Q: What does LAK + Boltzmann transport give for hcp Ru(11-20) roughened by a two-layer-high mound of about one monolayer of its own atoms (surface cell area 80 Å²) (remark: the same calculation in r2SCAN missed its lab check)?
A: The diffuseness 1 - p of electron scattering (share of drift momentum lost, 0 if specular) is 0.803, the added resistivity times thickness per surface of a thick film (averaged over current directions) is 6.16 μΩ cm nm, the added resistivity times thickness per surface of a thick film (current along [0001]) is 3.58 μΩ cm nm and the added resistivity times thickness per surface of a thick film (current along [1-100]) is 8.74 μΩ cm nm.

Q: What does LAK + Boltzmann transport give for clean and atomically smooth fcc Rh(100) surface (single primitive cell in the surface plane, no lateral supercell) (remark: the same calculation in r2SCAN missed its lab check)?
A: The diffuseness 1 - p of electron scattering (share of drift momentum lost, 0 if specular) is 0.456, the added resistivity times thickness per surface of a thick film is 3.01 μΩ cm nm, the diffuseness 1 - p of electron scattering (share of drift momentum lost, 0 if specular) (before relaxation) is 0.468 and the added resistivity times thickness per surface of a thick film (if it were fully diffuse) is 6.60 μΩ cm nm.